Computed values

Pd<sub>2</sub>Ga [C2/m] by HSE → K<sub>0</sub> 154 GPa
CrRh6Au [P4/mmm] by GGA-PBEsol → K<sub>0</sub> 270 GPa
COSe [R3m], lattice parameters set to COS values by r2SCAN+D3(BJ) → K<sub>0</sub> 13 GPa
LaMnTiGe<sub>2</sub> [I-4m2] by DFT-LDA → K<sub>0</sub> 110 GPa
Y<sub>2</sub>Pb [P4/nmm] by GGA-PBEsol → K<sub>0</sub> 59 GPa
Mn<sub>4</sub>FePtNi<sub>4</sub> [P4/m] by PET-OMat-S (machine-learned potential) → K<sub>0</sub> 162 GPa
WPt3 [Pm-3n] by EAM (force field) (remark: doubtful: the cell is unstable against strain in DFT) → K<sub>0</sub> 239 GPa
Cd3HgZn4Te8 [R3m] by Stillinger-Weber (force field) → K<sub>0</sub> 48 GPa